Cu2AlBO4 (I-4) was studied in r²SCAN, where its atomic volume equals 9.4 A^3/atom. Within r²SCAN, Sr4Ni3PdIn4 (Pm) is found to have a lattice constant a of 7.529 Å, a b of 4.511 Å, a c of 8.373 Å, a D_calc of 6.378 g/cc, an average nearest-neighbor distance of 2.863 Å and an angle between the a and c axes of the conventional cell of 90.40 degrees. Within PBEsol, Hf4Pd3Au (Pm, monoclinic) is found to have a ΔHf of -0.62 eV/atom. Within PBEsol, NbMoC2 (P-6m2, hexagonal) is found to have an atomic volume of 10.7 A^3/atom. Fe5Ge2Si (Fmmm, orthorhombic) was studied in PBEsol (remark: not the ground state), where its calculated energy band gap equals 0.00 eV. BaRh2B2 (I4/mmm, tetragonal) was studied in WC, where its electronic DOS in a window of about ±0.2 eV centered on the Fermi energy equals 0.253 states/eV per atom. CaPbAg4Ge2S8 (P222, orthorhombic) was studied in r²SCAN, where its ΔHf equals -0.61 eV/atom. MgCd4Te5 (R3m) was studied in SevenNet-l3i5+D3(BJ) (machine-learned potential), where its C44 equals 9.42 GPa, its Poisson's ratio (Voigt–Reuss–Hill average) equals 0.372, its polycrystalline P-wave velocity equals 3.152 km/s, its polycrystalline transverse sound velocity equals 1.421 km/s and its elastic-constant Debye temperature TD equals 146.7 K. Within HSE06, H8NC3Cl (P21/c) (+1.2% uniaxial strain along [010]) is found to have a calculated energy band gap of 6.97 eV. Within r2SCAN+D3(BJ), InAl3S4 (P63mc, hexagonal) is found to have a CBM effective mass of 0.59 mₑ. Within r²SCAN, Ag3CuS2 (I41/a, tetragonal) is found to have a CBM effective mass of 0.46 mₑ. Ni5GeSi (P4/mmm, tetragonal) (under biaxial strain of +1% in the (110) plane) was studied in PBEsol, where its atomic volume equals 11.5 A^3/atom.